DFT results

## Ba2In2O5 in Ima2, Sn on In's site, site 4a at 0 0 0.5
r2SCAN with HSE06 band edges results
remark: further charges may be stable
transition level above valence band (+1/0): 2.17 eV
transition level below conduction band (+1/0): 0.02 eV